Computed values

Within r2SCANh, tetragonal Mg₂₈Cd₂ZnGeO₃₂ (I4/mmm) is found to have a calculated Eg (with SOC) of 3.15 eV, a density of 4.17 g/cm^3 and a decomposition energy (negative if stable) of 94 meV per atom.
As measured, AlAs (F-43m) has a bulk modulus of 77 GPa (zincblende). Within DFT (r2SCAN), B3 aluminum arsenide is found to have a bulk modulus B0 of 76 GPa.
the tetragonal hafnium titanium silicide Hf₂TiSi₂ (301) surface (P4/mbm) was studied in DFT (PBEsol), where its surface energy equals 2.41 J/m².
orthorhombic scandium boride Sc₃B₄ (Immm) was studied in r2SCAN+rVV10, where its total magnetic moment per atom equals 0.12 μB per atom.
Within DFT (r2SCAN), the monoclinic silver metaborate (110) surface (Cc) (remark: may be polar) is found to have a surface energy of 0.45 J/m².
Within DFT (r2SCAN), the tetragonal cesium rubidium oxide Cs₂Rb₄O (001) surface (I4/mmm) is found to have a surface energy of 0.07 J/m².
tetragonal intermetallic PrIn₂Bi (P4/mmm) was studied in DFT (r2SCAN), where its bulk modulus B0 equals 54 GPa.
Fluorine at an interstitial site in alpha-arsenic(II) sulfide was studied in r2SCAN+rVV10, against HSE06's band edges, where its donor ionisation energy (EC − ED) equals 1.40 eV, its acceptor level above the VBM equals 0.89 eV and its min(ET − EV, EC − ET) for the deepest defect level equals 0.89 eV.
Within DFT (r2SCAN), the hexagonal intermetallic Mg₂In (101̄0) surface (P6̄2m) is found to have a surface energy of 0.66 J/m².
monoclinic magnesium cadmium oxide Mg₅CdO₆ (C2/m) was studied in DFT (r2SCAN), where its ΔV/V0 on Li insertion equals 41.3 %, its V_avg for Li intercalation equals -0.04 V, its mean lithium binding energy at interstitial sites equals -0.04 eV, its lithium atoms accommodated per host formula unit equals 2 and its energy of the Li-filled structure relative to competing phases equals 297 meV per atom.
Within r2SCAN+rVV10, CsMg4P3 (R-3m) is found to have an atomic volume of 24.7 Å3/atom.
defect chalcopyrite zinc gallium telluride was studied in hybrid DFT (HSE06), where its formation energy per atom equals -0.50 eV per atom.